First-principles data

When the etch step (*Si)GeH2F + H(g) → *Si• + GeH3F(g) (H• breaking the last Ge-Si back bond, from the Ge side) on Si(111):H (1 H per top Si) (1.15 nm² supercell) is calculated with HSE06-D3(BJ)//r2SCAN+rVV10 with a ωB97M-V cluster correction (remark: not checked against measurements), the adsorption energy before reaction (negative if bound) is 0.02 eV, the reaction energy (from the separated reactants to the separated products) is -0.74 eV, the reaction energy (from the separated reactants to the adsorbed products, before desorption) is -1.02 eV and the desorption energy of the gaseous product is 0.28 eV.